DFT-r2SCAN gives Cu diffusion along the (21-31) twin boundary in hcp Ru (remark: this method missed its lab check) an E_m of the Cu–vacancy complex on Ru sites, ∥ [-12-1-3] of 1.72 eV, a migration barrier of the pair of substitutional Cu and a vacancy on Ru sites (in the plane, perpendicular to [-12-1-3]) of 1.72 eV, a diffusion barrier of the Cu interstitial or interstitialcy along [-12-1-3] of 1.24 eV and a migration barrier of the Cu interstitial or interstitialcy (in the plane, perpendicular to [-12-1-3]) of 1.85 eV.